rev-vdW-DF2 gives Ni_2/H:Si(100)-(2×1), each dimer atom singly H-capped (minimum-energy geometry found, adsorbate–surface reaction allowed) (remark: the same calculation in r2SCAN+rVV10 missed its lab check; an atom lies within the surface; it reacts with the surface, and a lower structure may well be missing) an average adatom–adatom binding energy per atom of the cluster, isolated-adatom reference (positive = attractive) of 0.01 eV and an energy per atom above the bulk-metal reference of 0.64 eV.
PBEsol predicts that niobium cluster containing 5 atoms, supported on tungsten(110) (best structure from the search, no reaction with the substrate) (remark: the same calculation in r2SCAN+rVV10 missed its lab check) has an average adatom–adatom binding energy per atom of the cluster, isolated-adatom reference (positive = attractive) of 0.51 eV, a reaction energy for cluster(N) → cluster(N−1) + isolated adatom, all adsorbed of 0.49 eV, an energy per atom above the bulk-metal reference of 0.11 eV and a fragmentation energy into adsorbed clusters of 3 and 2 atoms of 0.85 eV.